Calculated properties

* STe3TiV in P3m1, #156: r2SCAN+rVV10 density of states N(E) averaged over approximately E_F ± 0.2 eV 0.574 states/eV per atom, spin polarisation near the Fermi level 52.18 %, largest on-site spin moment 1.724 Bohr magnetons
* IrCuZnGa in I-4m2, -1.2% biaxial strain in the (001) plane: LDA density of states N(E) averaged over approximately E_F ± 0.2 eV 0.314 states/eV per atom, ⟨v_F⟩ 6.994 10⁵ m/s
* LuZr8 intermetallic in P6/mmm, #191: PBEsol density of states N(E) averaged over approximately E_F ± 0.2 eV 0.729 states/eV per atom, arithmetic mean of the Voigt and Reuss shear moduli 50.90 GPa, aggregate Young's modulus Y (VRH) 129.6 GPa, elastic stiffness c11 175.6 GPa, elastic stiffness c12 65.95 GPa, elastic stiffness c13 42.78 GPa
* calcium gold arsenide (CaAuAs) in P-6m2, #187: PBEsol density of states N(E) averaged over approximately E_F ± 0.2 eV 0.293 states/eV per atom, ⟨v_F⟩ 4.609 10⁵ m/s
* YWF6 in Fm-3m, -0.5% biaxial strain in the (001) plane: PBEsol density of states N(E) averaged over approximately E_F ± 0.2 eV 1.569 states/eV per atom, ΔE vs. the undeformed cell 0.898 meV per atom, avg. in-plane stress (+ = tension) -1.351 GPa
* tantalum copper silicide (TaCuSi) in P63/mmc, #194: optB86b-vdW density of states N(E) averaged over approximately E_F ± 0.2 eV 0.304 states/eV per atom
* lanthanum ruthenium silicide (La3RuSi) in Pm-3m, #221: SCAN density of states N(E) averaged over approximately E_F ± 0.2 eV 0.477 states/eV per atom
* Mn6CoAl in P4/mmm: LDA (remark: doubtful) density of states N(E) averaged over approximately E_F ± 0.2 eV 1.291 states/eV per atom, spin polarisation near the Fermi level 31.43 %, largest on-site spin moment 1.704 Bohr magnetons
* IrPt3Cu2Al3 intermetallic in Pmm2, #25: PBEsol density of states N(E) averaged over approximately E_F ± 0.2 eV 0.443 states/eV per atom
* Ir5InAl4 intermetallic in P4/mmm, #123: HSE06 density of states N(E) averaged over approximately E_F ± 0.2 eV 0.181 states/eV per atom, arithmetic mean of the Voigt and Reuss shear moduli 117.3 GPa, aggregate Young's modulus Y (VRH) 302.0 GPa, elastic stiffness c11 431.7 GPa, elastic stiffness c12 130.8 GPa, elastic stiffness c13 162.0 GPa
* BaFGe in R-3m, #166: PBEsol density of states N(E) averaged over approximately E_F ± 0.2 eV 0.117 states/eV per atom
* Nb2Ir5Mn intermetallic in Amm2, #38: vdW-DF-cx density of states N(E) averaged over approximately E_F ± 0.2 eV 0.633 states/eV per atom, spin polarisation near the Fermi level -20.09 %, largest on-site spin moment 2.531 Bohr magnetons